Calculations on an O atom (of a hydroxyl; neighbours Ga at 1.96 Å (which has 6 O), In at 2.14 Å (5 O); H at 0.981 Å; 0.98 Å from the defect) at an O vacancy holding two H (charge +2; as one H on metal and a hydroxyl; the missing O was bonded to 2 In and 1 Ga; nearest metals Ga at 1.7 Å, In at 2.3 Å, In at 2.9 Å, In at 3.3 Å and Zn at 3.4 Å) in non-crystalline In–Ga–Zn oxide with [In]:[Ga]:[Zn] = 3:1:1 with r2SCAN ΔSCF (remark: a learned potential made the glass; includes a lasting rearrangement of the glass; without the cell's charged background, about 0.2 eV higher per unit of positive charge) yield a core-level O 1s binding-energy shift (relative to its element's mean in the defect-free film) of 1.60 eV.
Calculations on palladium at the Σ17 (410)[001] symmetric tilt boundary in face-centered cubic copper (0.79 nm² per solute atom) with DFT-r2SCAN (remark: not checked against measurements) yield a free-surface segregation energy from a substitutional site in bulk Cu (negative if bound) (solute at its most stable site on either fracture surface) of -0.14 eV.
Calculations on LuPdGe (space group Imm2) (r2SCAN structure, axes a < c < b) with DFT-r2SCAN yield a ballistic conductance per area (across the (111) plane) of 0.371 ×10¹⁵ S/m².
With HSE06 ΔSCF on r2SCAN+rVV10 geometries, we obtain for an O atom (bonded to C) of intact adsorbed CoCp(CO)2 on F-terminated m-HfO2(-111) (18.3 F nm⁻²) (surface concentration Γ = 0.76 nm⁻²) (remark: not checked against measurements; the surface is metastable, as it has a lower form; a bond of the surface opens) a core-level O 1s binding-energy shift (relative to O bonded to C in gaseous CoCp(CO)2) of 0.39 eV.
With rev-vdW-DF2, we obtain for the reaction O2* → 2 O* on Ir(211) precovered with 1.6 (EtCp) per nm² (1.82 nm² cell) (remark: this method missed its lab check on clean surfaces' barriers; no saddle was found on the path; the clean surface's cell may differ in width) an energy of the proposed path's top less that on the clean surface, both relative to the gas of -0.12 eV.
Calculations on the reaction AlH2(Cp)* → AlH(Cp)* + H* on Al-terminated D023-ZrAl3(110) with rev-vdW-DF2 yield a Al-H distance in the transition state (breaking bond) of 3.22 Å, a magnitude of the transition state's imaginary frequency (rigid slab) of 338 cm-1, a net Bader charge on the adsorbate in the transition state of -1.39 e and a zero-point correction to the forward barrier of -0.07 eV.
With DFT-r2SCAN, we obtain for a near-interface Ge dangling bond (back-bonds to 2 Ge, 1 O) with its Ge replaced by Sb, HfO2 on Ge(001) (at a depth of 0.3 Å in Ge, measured from interface 2 between its lower (001) face and HfO2) (remark: one site in one model; one charge is only metastable; the same calculation in HSE06 missed its lab check) a transition level above valence band of Ge (0/-1) of 0.54 eV.
Calculations on the recoil ejection of MoF from the surface of initially clean Mo(100) with 2.5 F atoms added per nm² (outward-normal kick to the whole MoF group incl. shared ligands, 9 Mo-Mo and 1 F-Mo bonds to the surface, Mo 1.67 Å below the highest atom, 0.79 nm² cell, 0 K, single trajectory at 7.908 eV recoil) with r2SCAN molecular dynamics yield a force pulling the MoF back (at 15.34 fs) of 3.90 eV/Å, a force pulling the MoF back (at 31.86 fs) of 2.89 eV/Å, a force pulling the MoF back (at 50.37 fs) of 2.25 eV/Å, a force pulling the MoF back (at 73.57 fs) of 1.79 eV/Å, a force pulling the MoF back (at 96.45 fs) of 1.51 eV/Å and a force pulling the MoF back (at 128.17 fs) of 1.16 eV/Å.
Calculations on interstitial Rh in amorphous Si4O5N2 (average of the lowest-energy sites of the cells) with HSE06 on r2SCAN geometries (remark: not checked against measurements; a learned potential made the glass; an electronic state is unsure; inside a band) yield a transition level above valence band (+3/+2) of -0.58 eV.
With HSE06 on r2SCAN geometries, we obtain for a Zn atom (bonded to 5 O; to 4 O without the defect; 2.64 Å from the defect) at interstitial H (charge -1; as a hydroxyl; nearest metals Zn at 2.5 Å, Zn at 2.6 Å, Zn at 2.6 Å, Zn at 2.7 Å and In at 2.7 Å) in amorphous In-Zn oxide (In:Zn = 1:5) (remark: such values missed their lab check; a learned potential made the glass; it may ionize in a larger cell; metals trap two of the electrons, and in HSE06 such forms are almost never as stable as charge +1; includes a lasting rearrangement of the glass) a quadrupole coupling C_Q of ⁶⁷Zn of 14.3 MHz.
With DFT-r2SCAN, we obtain for Mg_Si-P_Si in 4H-carborundum (most favourable atomic arrangement for each defect charge) (remark: not checked against measurements) a transition level above valence band (0/-1) of 0.57 eV, a pressure coefficient of the transition level's height above the valence band (0/-1) of 1 meV/GPa and a pressure coefficient of the transition level's depth below the conduction band (0/-1) of 1 meV/GPa.
With DFT-r2SCAN, we obtain for an In atom (neighbours O at 2.10, 2.18, 2.21, 2.25 and 2.43 Å; H at 1.83 Å; nearest metal Zn at 3.14 Å; 1.83 Å from the defect) at an O vacancy holding two H (charge 0; as two H on metals; the missing O was bonded to 2 Ga and 1 Zn; nearest metals Ga at 1.6 Å, Ga at 2.1 Å, Zn at 2.1 Å, Ga at 3.2 Å and In at 3.5 Å) in non-crystalline In–Ga–Zn oxide with [In]:[Ga]:[Zn] = 10:1:1 (remark: not checked against measurements; a learned potential made the glass; includes a lasting rearrangement of the glass; with the core hole its sign may differ) an initial-state In 1s binding-energy shift (relative to its element's mean in the defect-free film) of -0.10 eV and an initial-state In 1s binding-energy shift (relative to the same atom without the defect) of -0.22 eV.
Calculations on gas-phase ligand exchange between TaBr5 and SiH(CH3)3 to form TaHBr4 and SiBr(CH3)3 with ωB97M-V//ωB97X-D3(BJ) (remark: not checked against measurements) yield an activation enthalpy at 298 K (from separated reactants, singlet path) of 37.7 kJ/mol.
Calculations on intact adsorbed H2O on clean (110)-oriented GaAs surface (surface concentration Γ = 0.74 nm⁻²) with r2SCAN on r2SCAN+rVV10 geometries yield a shift of the vacuum level by the adsorbate (relative to the adsorbate-free surface) of -0.11 eV.
Calculations on a C atom (bonded to H, 2 C and Hf; one of 5 alike) of intact adsorbed HfCp(NMe2)3 on bare Al(111) (coverage 0.91 per nm²) with r2SCAN ΔSCF on r2SCAN+rVV10 geometries (remark: not checked against measurements; the hole is probably overscreened in this small cell; a charge-transfer final state, so the main line may lie higher) yield a core-level C 1s binding-energy shift (relative to C bonded to H, 2 C and Hf in gaseous HfCp(NMe2)3, after adding the adsorbate-free surface's work function) of -0.13 eV and a final-state (screening) part of the C 1s shift (relative to C bonded to H, 2 C and Hf in gaseous HfCp(NMe2)3, after adding the adsorbate-free surface's work function) of -1.61 eV.
With DD-RSH-CAM, we obtain for the point defect Na_Pb in rock salt lead sulphide a distance from the Na atom to its nearest neighbour, S (charge -1) of 2.97 Å and a displacement of the Na atom from the lattice site (charge -1) of 0.00 Å.
With PBEsol on r2SCAN geometries, we obtain for the point defect Sb_Zr in zirconium (space group P6_3/mmc) (remark: not checked against measurements) a solution energy (against bulk Sb) of -1.60 eV.
With rev-vdW-DF2 + harmonic transition-state theory, we obtain for inward hopping of N at the Ru (10-10) facet (N coverage 4.3 nm⁻² (3 per cell), least strongly bound atom, lowest-energy adsorption site → lowest-energy subsurface site (depth ≤ 2.15 Å), others stay on the surface) (remark: not checked against measurements) a log10 of the rate constant in s⁻¹ (200 °C) of -3.9, a log10 of the rate constant in s⁻¹ (300 °C) of -1.0 and a log10 of the rate constant in s⁻¹ (400 °C) of 1.1.
Calculations on gaseous MnCp(CO)2(NCMe) (name: (acetonitrile)dicarbonyl(cyclopentadienyl)manganese) with ωB97X-D3(BJ) yield a largest C-Mn-N angle of 94 degrees and a Cp-Mn-N angle of 122 degrees.
Calculations on a surface Al atom (bonded to 3 O, and to O of the adsorbate; 0.6 Å below the adsorbate-free surface's top heavy atom) beside reacted MeOH (split into CH3O (on Al) and H (on O)) on clean amorphous Al2O3 surface (surface concentration Γ = 0.90 nm⁻²) with HSE06 ΔSCF on r2SCAN+rVV10 geometries (remark: one small patch, and a learned potential made the glass; its calibration, in a metal, may not carry over; other products may be lower) yield a core-level Al 2p3/2 binding energy (from the vacuum level of the adsorbate-free surface, calibrated to one measured line) of 79.96 eV.
Calculations on the gas-phase oxidative addition RhH(CO)3 + CH3CH2I → RhH(C2H5)I(CO)3 with PBE0-D3(BJ)//ωB97X-D3(BJ) (remark: the same calculation in ωB97M-V missed its lab check on activation energies; backside and radical paths weren't searched) yield an activation enthalpy at 298 K (from separated reactants, singlet path) of 107.6 kJ/mol.
Calculations on the reactant complex of the gas-phase abstraction TaH3Cp2 + O → TaH2Cp2 + OH (spin triplet) with ωB97X-D3(BJ) yield a Ta-H distance (bond that the reaction breaks) of 1.75 Å, a Ta-H Mayer bond order (bond that the reaction breaks) of 0.85, a O-H distance (bond that the reaction forms) of 2.57 Å and a O-H Mayer bond order (bond that the reaction forms) of 0.00.
With optB88-vdW//rev-vdW-DF2, we obtain for the dissociation of adsorbed OOH into adsorbed OH and O on Pt(111) (remark: the same calculation in rev-vdW-DF2 missed its lab check; no saddle was found on the path) an energy of the proposed path's top above the adsorbed reactant of 0.00 eV.
With RPBE ΔSCF on r2SCAN+rVV10 geometries, we obtain for an N atom (bonded to 2 C and Zr, and to Si of the surface; one of 2 alike) of intact adsorbed Zr(NMe2)4 on pristine (010) facet of Pnma NiSi (smallest lattice constant b) (surface concentration Γ = 0.44 nm⁻²) (remark: not checked against measurements; the thin slab distorts; the surface is metastable, as it has a lower form; partly dissociated, with a bond stretched by over 18%) a core-level N 1s binding-energy shift (relative to N bonded to 2 C and Zr in gaseous Zr(NMe2)4, after adding the adsorbate-free surface's work function) of 0.76 eV.
With r2SCAN ΔSCF on r2SCAN+rVV10 geometries, we obtain for a C atom (in C4H13HfO4; bonded to 3 H and O; C-O 1.40 Å; one of 3 alike) of reacted Hf(OMe)4 (turned into C4H13HfO4 (with H from the slab, on O)) on amorphous SiO2 with 2.1 OSiMe3 and 2.1 OH per nm² (coverage 0.69 per nm²) (remark: not checked against measurements; one small patch, and a learned potential made the glass; the surface is metastable, as it has a lower form; other products may be lower) a core-level C 1s binding-energy shift (relative to C bonded to 3 H and O in gaseous Hf(OMe)4) of -1.34 eV, an initial-state part of the C 1s shift (relative to C bonded to 3 H and O in gaseous Hf(OMe)4) of -0.34 eV and a final-state (screening) part of the C 1s shift (relative to C bonded to 3 H and O in gaseous Hf(OMe)4) of -1.00 eV.
Calculations on Be_Ga-V_Ga in gallium(III) nitride (μ_tot(q = -1) = 3 μB, μ_tot(q = -2) = 2 μB, q = -2 in a metastable atomic configuration) with DFT-r2SCAN (remark: the spin is unsure; this method missed its lab check) yield a transition level above valence band (-1/-2) of 1.26 eV and a transition level below conduction band (-1/-2) of 1.11 eV.
Calculations on an O atom (bonded to 2 In and 2 Ga; 2.84 Å from the defect) at interstitial H (charge -1; as H on metal; nearest metals Ga at 1.6 Å, Ga at 2.9 Å, In at 2.9 Å, In at 3.0 Å and Ga at 3.2 Å) in amorphous InGaO_x (In/Ga = 3/1) with LAK on r2SCAN geometries (remark: such values missed their lab check; a learned potential made the glass; usually not the lowest form at this charge) yield a quadrupole coupling C_Q of ¹⁷O of -2.89 MHz.
Calculations on CH3 adsorbed on Rh(211) precovered with 1.7 hfac per nm² (1.78 nm² cell, hfac: hexafluoroacetylacetonate) with RPBE//rev-vdW-DF2 (remark: the same calculation in rev-vdW-DF2 missed its lab check on clean surfaces; the layer has a lower arrangement that the search missed; the search may have missed a lower arrangement of the layer) yield an adsorption energy (negative if bound) of -1.92 eV.
With rev-vdW-DF2, we obtain for the transition state for diffusion of O into the Ni-terminated δ-Ni2Si(100) surface (b shortest, c longest axis, 1.9 O atoms/nm², between the most stable site on top and the most stable within 2.15 Å depth) a largest displacement of a host atom of 0.42 Å and a strain energy of the host lattice of 0.78 eV.
With RPBE on r2SCAN geometries, we obtain for the point defect Mg_Ta in tantalum monocarbide (space group Fm-3m) (remark: not checked against measurements) a solution energy (against bulk Mg and bulk Ta) of 1.32 eV.
Calculations on Ca_Al-V_N in aluminium nitride (charge +1, spin 1/2, about Cs symmetry, nucleus: Al with 4 N at 1.87 to 1.93 Å, 2.97 Å from the atom with the most spin, mean of 2 alike) with DFT-HSE06 (remark: the isotropic part lacks core polarization) yield an isotropic ²⁷Al hyperfine coupling a of 7.68 MHz and an axial ²⁷Al hyperfine coupling b (A∥ = a + 2b) of 0.52 MHz.
With HSE06 on r2SCAN+rVV10 geometries, we obtain for monolayer SnSiSeTe in the SnS structure (Si, Te above, Sn, Se below) (polar initial guess, then relaxed) (remark: not checked against measurements; another form is lower than the polar one) a valence band maximum relative to the vacuum above (at 0.80 of the way from Γ to X) of -4.526 eV and a conduction band minimum relative to the vacuum above (at 0.11 of the way from Y to S) of -3.730 eV.